Simulation summary

tetragonal NbMoWAl in P4/mmm, 2 + 2 superlattice
functional: hybrid DFT (HSE06)
volume per atom: 15.9 Å^3/atom